Simulation summary

the GaInSbAs (11-20) surface (R3m) (film 10.8 angstroms in thickness) was studied in HSE, where its ionization potential equals 5.06 eV. Within GGA-PBEsol, a film, in (10-10) orientation, of Mg2Ba (about 11 Å thick, with cadmium in place of the outermost magnesium) is found to have a mean distance to the nearest neighbour of 3.259 Å, a height between the outermost atoms of 9.445 Å and a distance from a replaced site to the nearest atom of the rest of the film of 2.946 Å. the CdPbTe2 (11-20) surface (R-3m) (film 6.5 angstroms in thickness) was studied in GGA-PBEsol (remark: doubtful: it includes the strain energy of another functional's geometry), where its surface energy equals 0.50 J/m². GaAl2P3 (I-4m2) was studied in DFT-LDA (remark: doubtful: it includes the strain energy of another functional's geometry), where its formation energy equals -0.53 eV per atom. Ga2InSc3N6 (Cm) was studied in HSE, where its theoretical widest gap near the Fermi level equals 2.458 eV and its theoretical gap between filled and empty levels equals 2.458 eV. Neutral interstitial Sn (Sn_i) in Sn2SrAs2 (R-3m) (+1.6% biaxial (0001) strain, 35-atom supercell, elemental reference states) was studied in GGA-PBEsol, where its formation energy equals 2.66 eV. Zn2Mg2S3Se (P3m1) was studied in r²SCAN (remark: doubtful: it includes the strain energy of another functional's geometry), where its formation energy equals -1.27 eV per atom. Within GGA-PBEsol, the CoRh (11-20) surface (R-3m) (film 6.5 angstroms in thickness) is found to have a net magnetic moment of 1.30 μB per atom.